the second activated complex formed as HF splits the gallium–oxygen bond of GaCl2(H2O)-OGa(OH)2(H2O) (a cluster mimicking Ga2O3) in aqueous solution (3 further explicit waters, etchant at 1 mol/L, a path on which the metal first binds the new group; at this point: Ga-O breaks) was studied in ωB97M-V/SMD//B3LYP-D4, where its Ga-O Wiberg bond order (bond to the leaving group) equals 0.09, its intrinsic atomic orbital charge on the central Ga equals 1.09 e and its intrinsic atomic orbital charge on the leaving O equals -0.89 e.
An H atom (neighbours In at 1.73 Å (which has 4 O), In at 2.01 Å (5 O); nearest O at 2.28 and 2.46 Å) at interstitial H (charge -1; as H on metal; nearest metals In at 1.7 Å, In at 2.0 Å, In at 3.0 Å, In at 3.3 Å and In at 3.4 Å) in a-InGaO (In:Ga = 3:1) was studied in r2SCAN (remark: such values missed their lab check, which had only other elements; a learned potential made the glass; usually not the lowest form at this charge), where its quadrupole coupling C_Q of ²H equals 0.083 MHz and its field-gradient asymmetry η equals 0.04.
the reactant complex of the gas-phase oxidative addition Ni(CO)3 + PH3 → NiH(PH2)(CO)3 (singlet) was studied in ωB97M-V//ωB97X-D3(BJ) (ωB97X-V for some structures) (remark: not checked against measurements), where its enthalpy at 298 K relative to the separated reactants equals -78.9 kJ/mol.
Within optB86b-vdW on r2SCAN geometries, hafnium diffusion via vacancies in NbAl3 in I4/mmm, tetragonal (on Al's site, paired with a vacancy of Al, rich limits set by the pure elements or spontaneous vacancies, ignoring other compounds) (remark: the same calculation in r2SCAN missed its lab check; an upper bound; diffusion in real samples may be far faster) is found to have an activation energy of diffusion with equilibrium vacancies (Nb-rich) of 2.63 eV and an activation energy of diffusion with equilibrium vacancies (Al-rich) of 3.19 eV.
An ordered monolayer of the phosphonic acid C6H7O3P (R-PO(OH)2 → RPO3H* + H*, R = phenyl, H* on a surface anion) on bare GaN(10-10) (4.06 molecules per nm², 2 per cell) was studied in optB88-vdW on rev-vdW-DF2 geometries (remark: this kind of calculation missed its lab check; such changes were mostly too negative; protons moved, so the layer isn't quite the equation's product), where its change in work function on coating (the step in the vacuum level, with no band bending) equals -0.10 eV.
Fluorine on the oxygen site complexed with zirconium on the hafnium site (F_O–Zr_Hf) in HfO2 in Pca21, orthorhombic (charge 0, spin 1/2, on the O site with 3 Hf at a mean 2.10 Å, about C1 symmetry, nucleus: Zr with 6 O at 2.10 to 2.38 Å and 1 F at 2.21 Å, part of the defect and with the most spin) was studied in HSE06 (remark: not checked against measurements; the electron may be partly the host's own), where its quadrupole coupling eQVzz/h of ⁹¹Zr equals 25.5 MHz and its field-gradient asymmetry η equals 0.33.
Within HSE06 ΔSCF, a Si atom (bonded to 3 O at 1.61 to 1.67 Å and 1 Si at 2.37 Å; 1.1 Å from the defect's centre; 2.1 Å into the amorphous SiO2 from the interface) at an O vacancy (charge -2; 2.0 Å into the amorphous SiO2 from the interface) in a stack of SiO2 film on (11-20)-oriented 4H-SiC (remark: atoms' shifts narrowly missed their lab check; one small model of the interface; its carriers may lie in a trap of the stack's own; the defect has rebonded away from its first site; the frozen core made Si's shifts 12% too large in test molecules; not converged with the cell's size) is found to have a core-level Si 2p binding-energy shift (relative to the same atom without the defect) of -2.74 eV.
the reaction 2 Ni(dmap)2(g) + 13 Al(CH3)2Cl(g) → Ni2Al3(s) + 7/2 Al(dmap)(CH3)2(g) + 1/2 Al(dmap)Cl2(g) + 6 Al(CH3)Cl2(g) + 13/2 C2H2(g) + 13 H2(g) (dmap: 1-dimethylamino-2-propoxide) was studied in CCSD(T) with measured sublimation enthalpies and rev-vdW-DF2's formation energy of the solid, where its reaction enthalpy at 298 K equals 8.36 eV.
Within r2SCAN+rVV10, a neutral Sc atom on Al's site in AlN(000-1) under H coverage (H on three top atoms in four, 1.00 nm² cell) is found to have a change in the cell's outward dipole (with Sc in the second atomic layer, from the slab with Sc in the sixth atomic layer) of -0.01 e Å and a change in the cell's outward dipole (with Sc in the fourth atomic layer, from the slab with Sc in the sixth atomic layer) of 0.08 e Å.
the short-circuited Pt/o-Hf0.5Zr0.5O2/Pt heterostructure (polar Pca2_1 phase, all layers (111)-oriented) (6 cation planes thick, ordered alloy, fcc Pt strained to fit the film, abrupt single-domain model, polarization counted from cubic fluorite, with Al in place of all the outermost cations and 1/2 O removed for each outermost cation at its top interface, polarized toward the top interface) was studied in r2SCAN+rVV10 (remark: not checked against measurements; an electrode reconstructed), where its out-of-plane polarization in the film's middle as a share of the bulk's equals 110 %.
Within ωB97M-V//ωB97X-D3(BJ), the gas-phase ion-pair formation e⁻ + Nb(O)HEt2 → Nb(O)HEt⁻ (rearranged) + C2H5⁺ + e⁻ (remark: not checked against measurements) is found to have a thermochemical threshold energy at 0 K of 9.75 eV.
Within PBEsol at r2SCAN's lattice, fluorine on the oxygen site complexed with phosphorus on the silicon site (F_O–P_Si) in zircon-type HfSiO4 (charge -4, C1 symmetry, local vibrational mode: the highest of 3, mainly a stretch of O-P, in a phonon gap) (remark: its lab check passed, but had no case like this) is found to have a harmonic wavenumber of 764 cm-1.
Within r2SCAN, an O atom (bonded to 3 Ga; 2.49 Å from the defect) at an O vacancy with one H 2.3 Å away (charge -1; as H on metal; the missing O was bonded to 3 Ga; the metals nearest to the vacant site are Ga at 1.0 Å, Ga at 1.7 Å, Ga at 3.0 Å, Ga at 3.5 Å and Ga at 3.6 Å) in am-Ga2O3 (remark: such values missed their lab check; a learned potential made the glass; metals trap two of the electrons; includes a lasting rearrangement of the glass) is found to have a quadrupole coupling C_Q of ¹⁷O of 6.21 MHz and a field-gradient asymmetry η of 0.24.
The etch step (*NH)2(*O)SiF + H2O(g) → (*NH)2SiF(OH) + *OH (H2O breaking the Si-O back bond) on amorphous Si2N2O with NH2, OH and NH surface densities of 1.7, 3.4 and 3.4 nm⁻², respectively (at the Si that starts bonded to F at 1.59, O at 1.64, N at 1.69 and N at 1.71 Å, whose 1.64 Å bond breaks, 1.18 nm² cell) was studied in r2SCAN+rVV10 (remark: one patch of a glass that a learned potential made; one site of one small amorphous model; the surface is metastable, as it has a lower form), where its calculated gap of the thin slab with its surface states (before the step) equals 4.44 eV and its calculated gap of the thin slab with its surface states (at the transition state) equals 4.33 eV.
Ta_Cu at the Al-terminated θ-CuAl2(001)/O-terminated α-quartz SiO2(0001) coincidence interface (substituting on the most open Cu site, one solute atom per 1.08 nm², matched at 3:5 surface cells, rotated by 15°, SiO2 strained by 3.5% and -0.4%) was studied in r2SCAN (remark: not checked against measurements; an idealized interface, with no sites tried inside the SiO2; the partner has distorted), where its segregation energy from a substitutional site in bulk CuAl2 (negative if bound) equals -1.31 eV.
A suspended (10-10)-oriented film, 1.78 nm in thickness, of Ti in P63/mmc, hexagonal (14 atomic layers, both faces Ti-terminated and cut 0.85 Å above the next layer, 300 K, current along [1-210]) was studied in RPBE on rescaled r2SCAN geometries (remark: not checked against measurements; functionals differ widely on its moments), where its ballistic conductance per width (Fermi level shifted by -0.2 eV) equals 13.9 G₀/nm, its ballistic conductance per width (Fermi level shifted by -0.1 eV) equals 14.4 G₀/nm, its ballistic conductance per width (Fermi level shifted by +0.1 eV) equals 16.0 G₀/nm and its ballistic conductance per width (Fermi level shifted by +0.2 eV) equals 20.2 G₀/nm.